{"compound": "cubic LaH2", "experimental value": "Debye temperature 243 K", "method": "HSEsol", "elastic constant C44 [GPa]": 54.49, "Poisson's ratio (Voigt–Reuss–Hill average)": 0.272, "aggregate compressional wave velocity VP [km s⁻¹]": 4.739, "vt (polycrystal) [km s⁻¹]": 2.654, "elastic-constant Debye temperature TD [K]": 358.9}
{"compound": "TlAsP2S6", "space_group": "P21", "system": "on the lattice of TlSbP2S6", "method": "DFT (r2SCAN)", "calculated VBM–CBM gap [eV]": 2.27}
{"compound": "YUO4", "space_group": "P4/mmm", "method": "hybrid DFT (HSE06)", "remark": "doubtful", "calculated VBM–CBM gap [eV]": 0.00}
{"compound": "Ag4IrNiAl6", "space_group": "P4mm", "method": "SevenNet-l3i5 (machine-learned potential)", "heat of formation [eV per atom]": -0.35}
{"compound": "Sn4As3P", "space_group": "Pm-3m", "method": "hybrid DFT (HSE06)", "calculated VBM–CBM gap [eV]": 0.00}
{"compound": "Zr4Te3Se5", "space_group": "Pm", "method": "DFT-PBEsol", "heat of formation [eV per atom]": -1.10}
{"compound": "Sb2Ga2SSe5", "space_group": "P-3m1", "system": "under uniaxial strain of +1% in the [11-20] direction, other dimensions fixed", "method": "HSE06+D3(BJ)", "calculated VBM–CBM gap [eV]": 0.00}
{"compound": "ZrSi6C3Ge4", "space_group": "Cm", "method": "DFT (r2SCAN)", "density of states N(E) averaged over approximately EF ± 0.4 eV [states/eV per atom]": 0.209}